NaRhS<sub>2</sub> (P-3m1), (10-10) facet, t<sub>film</sub> = 9.3 Å
functional: DFT-PBEsol
surface energy: 0.85 J/m2

LaSc2Ga2 (I4/mmm), (100) surface, 8.8 Å film
functional: DFT-HSE06
remark: doubtful: it includes the strain energy of another functional's geometry
surface energy: 1.27 J/m2

BaAgSb (I41md), (100) surface, 4.7 Å film
functional: PET-MAD-S 1.6 (machine-learned potential)
surface energy: 0.66 J/m2

Pd8AgZn2 (Immm), (001) surface, 11.9 Å film
functional: r2SCAN+SOC
surface energy: 1.63 J/m2

Cu8Si (I4/mmm), (100) surface, 3.8 Å film
functional: PET-OMat-S (machine-learned potential)
surface energy: 1.67 J/m2

In<sub>2</sub>La<sub>3</sub> (Immm), (010) facet, t<sub>film</sub> = 7.4 Å
functional: MACE-MPA-0 (machine-learned potential)
surface energy: 0.78 J/m2

Mg2CdN2 (I4/mmm), (110) surface, 4.4 Å film
functional: DFT-r2SCAN
surface energy: 0.69 J/m2

YZr5Zn6 (Immm), (001) surface, 7.1 Å film
functional: PET-MAD-S 1.6 (machine-learned potential)
surface energy: 1.84 J/m2

Fe<sub>8</sub>Pt (I4/mmm), (100) facet, t<sub>film</sub> = 12.8 Å
functional: HISS
remark: doubtful: it includes the strain energy of another functional's geometry
surface energy: 1.54 J/m2

Ba<sub>2</sub>O<sub>2</sub>SeTeZn<sub>2</sub> (P3m1), (11-20) facet, t<sub>film</sub> = 4.2 Å
functional: r2SCAN+D3(BJ)-ATM
surface energy: 0.49 J/m2

AsTe<sub>2</sub>Tl (R3m), (11-20) facet, t<sub>film</sub> = 6.2 Å
functional: optB88-vdW
remark: doubtful: it includes the strain energy of another functional's geometry
surface energy: 0.41 J/m2

SmCu₂Sn₂ (100) (P4/nmm), d_slab = 4.4 Å
functional: DFT-PBEsol
surface energy: 0.96 J/m2

AsFrSn (P6<sub>3</sub>mc), (10-10) facet, t<sub>film</sub> = 7.3 Å
functional: BEEF-vdW
remark: doubtful: it includes the strain energy of another functional's geometry
surface energy: 0.38 J/m2

rutile MgF2 (P42/mnm), (101) surface, 12.8 Å film
functional: DFT-PBEsol
surface energy: 0.78 J/m2

CoGa<sub>2</sub>Ru (Fm-3m), (110) facet, t<sub>film</sub> = 6.2 Å
functional: DFT (LDA)
remark: doubtful
surface energy: 2.05 J/m2

Au<sub>4</sub>PtSc<sub>5</sub> (P4/mmm), (101) facet, t<sub>film</sub> = 6.6 Å
functional: DFT-PBEsol
surface energy: 1.57 J/m2